First-principles data

When Ti2TaMoSi4 (space group Pmm2) (-1.5% biaxial strain in the (001) plane) is calculated with DFT-PBE, the largest Ta–ligand distance in the first coordination shell is 2.986 Å.

We ran MACE-MPA-0 (machine-learned potential) on BaCaRu2O6 (space group No. 121) and found that its softest optical mode frequency at q = 0 (negative if unstable) is -102.5 1/cm.

We ran DFT-PBEsol on Hg2SSe (space group No. 156) (-2.4% biaxial strain in the (0001) plane) and found that its volume is 26.6 Å^3/atom.

When In3B2As5 (space group No. 8) (on the lattice of Ga3B2As5) is calculated with DFT-PBEsol, the electronic DOS in a window of about ±0.2 eV centered on the Fermi energy is 0.287 states/eV per atom.

When AuCuSn2 (space group No. 164) (-1.6% biaxial strain in the (0001) plane) is calculated with DFT (LDA), the volume is 19.3 Å^3/atom.

We ran DFT-r2SCAN on K3NiCrO4 (space group No. 63) and found that its net magnetization is 0.33 μB/atom.

As measured, ZnS (P63mc) has a band gap of 3.91 eV (2H, 2 K, gap at Gamma). When hexagonal ZnS is calculated with TPSS, the calculated band gap E_g is 2.32 eV.

We ran PBE+D3(BJ) on ScVSe2Te2 (space group No. 187) and found that its net magnetization is 0.20 μB/atom.

We ran DFT-PBEsol on Ga4P2AsSb (space group No. 8) and found that its K_0 is 70 GPa.

In experiments on unstrained C (diamond, Fd-3m), the highest zone-centre phonon is 1332 cm⁻¹ (single crystal, T2g, Raman). We ran SCC-DFTB (tight binding) on cubic diamond (C) (+1.2% biaxial strain in the (001) plane) (remark: without LO-TO splitting) and found that its highest phonon wavenumber at q = 0 (without LO–TO splitting) is 1361 1/cm.

When AuCuP (space group No. 129) is calculated with DFT-PBE, the electronic DOS in a window of about ±0.2 eV centered on the Fermi energy is 0.372 states/eV per atom.

When WMo2ReS8 (space group No. 25) (+2.4% uniaxial strain along [010]) is calculated with DFT-r2SCAN, the electronic DOS in a window of about ±0.4 eV centered on the Fermi energy is 0.223 states/eV per atom.